LaTa2O6 (space group Cmmm)
functional: r2SCAN meta-GGA
formation enthalpy: -3.29 eV/atom

K₂PtCl₃F (space group No. 38)
functional: HSE06 hybrid DFT
theoretical bandgap energy: 3.32 eV

CaHfN₂ (space group No. 166)
functional: r2SCAN+rVV10
D_calc: 7.94 g/cm3
energy above the lowest-energy combination of other phases: -195 meV/atom
crystal binding energy relative to isolated atoms: 6.51 eV/atom

NaMn2AsS (space group I4mm)
functional: r2SCAN meta-GGA
maximum altermagnetic spin splitting: 0.63 eV
average altermagnetic spin splitting: 0.310 eV
altermagnetic (AM) stabilisation energy ΔE = min(E_non-AM) − min(E_AM): 3.4 meV per magnetic atom

Fe₃Al₃O₆(BO₃)₂ (space group No. 11)
functional: r2SCAN meta-GGA
theoretical direct gap E_g^dir: 1.85 eV

Zn2Fe2O5 (space group P63/mmc)
functional: r2SCAN+U
net magnetic moment μ: 0.00 μB/atom

lithium manganese(III,IV) oxide (LiMn₂O₄) (space group No. 12)
functional: r2SCAN+U
net magnetic moment μ: 1.00 μB/atom

NaRh2GeAs (space group Pnma)
functional: DFT (PBEsol)
D_calc: 7.17 g/cm3
electronic DOS g(E_F): 0.27 per eV per atom

cubic perovskite barium metastannate
functional: r2SCAN meta-GGA
r2SCAN electronic dielectric constant: 4.31
lab value: electronic permittivity 3.39 (cubic perovskite, single crystal)

Sr₂MnO₃(OH) (space group No. 4)
functional: r2SCAN+U
D_calc: 4.89 g/cm3
energy above the lowest-energy combination of other phases: 21 meV/atom
electronic DOS g(E_F): 0.08 per eV per atom

CrRh (space group No. 123)
functional: DFT (PBE)
D_calc: 9.69 g/cm3
energy above the lowest-energy combination of other phases: 10 meV/atom
crystal binding energy relative to isolated atoms: 5.00 eV/atom
electronic DOS g(E_F): 1.40 per eV per atom

RbZn₃As₃ (space group No. 223)
functional: r2SCAN+rVV10
D_calc: 5.06 g/cm3
energy above the lowest-energy combination of other phases: 75 meV/atom
crystal binding energy relative to isolated atoms: 2.47 eV/atom
electronic DOS g(E_F): 0.49 per eV per atom

NdMnCuGe₂ (space group No. 119)
functional: r2SCAN meta-GGA
formation enthalpy: -0.59 eV/atom

ordered AgGa₀.₅Al₀.₅Te₂ (space group No. 82)
functional: r2SCAN meta-GGA
net magnetic moment μ: 0.00 μB/atom

MgNi (space group No. 221), non-spin-polarized
functional: r2SCAN meta-GGA
D_calc: 5.04 g/cm3
crystal binding energy relative to isolated atoms: 3.27 eV/atom
electronic DOS g(E_F): 0.72 per eV per atom

vanadium(IV) oxide (VO₂) (space group No. 29)
functional: DFT (PBE)
net magnetic moment μ: 0.33 μB/atom